Bi4HgZnRb4Cs4 [C2/m, no. 12] by HSE => average distance from Hg to its 2 nearest neighbors 2.745 Å, average distance from Zn to its 2 nearest neighbors 2.580 Å